* C₆H₇BrO₃ (P2₁2₁2₁): HSE06 computed band gap 5.4 eV
* AsBa₃Cl₃ (Pm3̄m): HSE06 computed band gap 1.6 eV
* C₇H₄O₂SZn (C2/c): HSE06 computed band gap 3.7 eV
* AgBr₂Cu (Cm): HSE06 computed band gap 2.4 eV